According to PET-OMAD-S (machine-learned potential), trigonal In2AlAs3 (P3m1, #156) has a B0 of 57 GPa. At the DFT (r2SCAN) level, tetragonal TiAgAl2 (I-4m2, #119) shows a cell volume per atom of 16.2 Å³ per atom. According to DFT (PBEsol), tetragonal TiSiC (I-4m2, #119) has a cell volume per atom of 11.5 Å³ per atom. According to PBEsol+D3(BJ), rhombohedral CsRbO6Br2 (R3m, #160) (remark: doubtful: it includes the strain energy of another functional's geometry) has a ΔHf of -0.88 eV atom⁻¹.